MACE-MPA-0+D3(BJ) (machine-learned potential) gives a neutral Se monovacancy (V_Se) (site 4 of 7) in Cd₆Zn₂SSe₇ [P3m1] (relative to the pure elements, supercell of 48 atoms) a defect formation energy of 2.34 eV.

DFT (PBEsol) gives a neutral Ti monovacancy (V_Ti) (next to 4 Co, 4 Ru, 1 Ta and 5 Ti) in Ti₃Ta₂Ru₄Co [P4mm] (relative to the pure elements, supercell of 40 atoms) a defect formation energy of 2.60 eV.

hybrid DFT (HSE06) gives a neutral Al monovacancy (V_Al) (site 2 of 5) in Y₂CuAl₇ [P4mm] (relative to the pure elements, supercell of 30 atoms) (remark: doubtful: it includes the strain energy of another functional's geometry) a defect formation energy of 0.17 eV.

DFT (r2SCAN) predicts that a neutral Al vacancy (next to 4 Al, 9 Co and 1 Cu) in Co3CuAl2 [P4mm] (24-atom cell, from the pure elements) (remark: doubtful: it includes the strain energy of another functional's geometry) has a defect formation energy of 2.92 eV.